Simulation summary

crystal, space group, method, result
LaYPdAg, Amm2, DFT (r2SCAN), resistivity times mean free path along worst axis 22.5 ×10⁻¹⁶ Ω m²
Mg₂Zr₃Ag₂, Cmmm, DFT (r2SCAN), resistivity times mean free path along worst axis 32.9 ×10⁻¹⁶ Ω m²
LaCuZn₂Al, Imm2, DFT (r2SCAN), resistivity times mean free path along worst axis 17.7 ×10⁻¹⁶ Ω m²
BaLa₂Ga₆, P6/mmm, DFT (r2SCAN), resistivity times mean free path along worst axis 25.8 ×10⁻¹⁶ Ω m²
monoclinic 1T'-WTe₂, -, r2SCAN+rVV10, resistivity times mean free path along worst axis 456 ×10⁻¹⁶ Ω m²
Zr₄ZnGeC₂, P6̄m2, DFT (r2SCAN), resistivity times mean free path along worst axis 90.8 ×10⁻¹⁶ Ω m²
Ba₄NiGa₃, Pmm2, DFT (r2SCAN), resistivity times mean free path along worst axis 94.9 ×10⁻¹⁶ Ω m²
HfNi₅Ge, P4/mmm, DFT (r2SCAN), resistivity times mean free path along worst axis 35.1 ×10⁻¹⁶ Ω m²
TaSn2, I4/mcm, DFT (r2SCAN), resistivity times mean free path along worst axis 12.9 ×10⁻¹⁶ Ω m²
Ti₂Ni₃Ir₃, Pmmm, DFT (r2SCAN), resistivity times mean free path along worst axis 15.1 ×10⁻¹⁶ Ω m²; spin polarisation of current -2 %
Ba3Fe2GaO9, P-3m1, r2SCAN+U, resistivity times mean free path along worst axis 52.8 ×10⁻¹⁶ Ω m²; spin polarisation of current 88 %
PtAuSn₄, P4/mmm, DFT (r2SCAN), resistivity times mean free path along worst axis 15.3 ×10⁻¹⁶ Ω m²
Mg5NiAu4, P4/mmm, DFT (r2SCAN), resistivity times mean free path along worst axis 12.5 ×10⁻¹⁶ Ω m²
CaLa₂MgRu, P4/mmm, DFT (r2SCAN), resistivity times mean free path along worst axis 28.5 ×10⁻¹⁶ Ω m²
Sc₄NiIr₂, R3̄m, DFT (r2SCAN), resistivity times mean free path along worst axis 14.6 ×10⁻¹⁶ Ω m²
Ta6W5Mo, Immm, DFT (r2SCAN), resistivity times mean free path along worst axis 7.46 ×10⁻¹⁶ Ω m²